Calculated properties

Formula	Space group	Case	Theory	Calculated band gap Eg [eV]
Ga2S2Se	#9	-	HSE06@PBE	2.1
HfPt3S3Se5	#6	nanosheet, number of layers: 1	hybrid DFT (HSE06)	1.4
InScAl2O6(010) surface	#14	7.7 Å thick	PBE0	3.8
MgZnTe2(11-20) surface	#156	6.7 Å thick	GLLB-SC	3.9